DFT results

Task: estimate the r2SCAN+rVV10 result for a Ruddlesden-Popper Sr₄Ti₃O₁₀ supercell (2 f.u.) in which Zr replaces 1 of the Ti atoms (sp. gr. C2/m, zero applied stress) (remark: not checked against measurements).
Answer: average Sr–ligand bond length 2.697 angstrom, d_min of Sr bonds 2.464 angstrom, Sr-site ECoN 9.7, greatest distance of any Sr atom from its ideal site 0.09 angstrom, average Ti–ligand bond length 1.958 angstrom and d_min of Ti bonds 1.933 angstrom